Computed values

Cs₈S₂TeSe (C2/m) by DFT-LDA (remark: doubtful: it includes the strain energy of another functional's geometry) => E_mix (ref. Cs₄SSe and Cs₄STe, both R-3m) 1.087 meV per atom